Formula & Case & Method & Remark & Result \\
\hline
isolated neutral P–Mn diatomic system & most stable electronic state found, E = 0 for the dissociated atoms & scalar-relativistic r2SCAN & not checked against measurements & V(r = 1.8 Å) -1.009 eV; V(r = 2 Å) -1.962 eV \\
an isolated pair of neutral F and Os atoms & lowest electronic state found, relative to the separate atoms & scalar-relativistic LDA & not checked against measurements & V(r = 0.2 Å) 10625.2 eV; V(r = 0.25 Å) 6536.4 eV; V(r = 0.3 Å) 4209.5 eV; V(r = 0.35 Å) 2796.8 eV; V(r = 0.4 Å) 1930.1 eV; V(r = 0.45 Å) 1373.5 eV \\
isolated neutral B–Zr diatomic system & most stable electronic state found, E = 0 for the dissociated atoms & scalar-relativistic LDA & not checked against measurements & V(r = 0.9 Å) 56.57 eV; V(r = 1 Å) 33.00 eV; V(r = 1.1 Å) 18.89 eV; V(r = 1.2 Å) 9.980 eV; V(r = 1.3 Å) 4.518 eV; V(r = 1.4 Å) 1.061 eV \\
an isolated pair of neutral Na and As atoms & lowest electronic state found, relative to the separate atoms & scalar-relativistic Hartree-Fock & not checked against measurements & V(r = 1.1 Å) 40.04 eV; V(r = 1.2 Å) 27.61 eV; V(r = 1.3 Å) 19.75 eV; V(r = 1.4 Å) 14.55 eV; V(r = 1.5 Å) 10.99 eV; V(r = 1.6 Å) 8.276 eV \\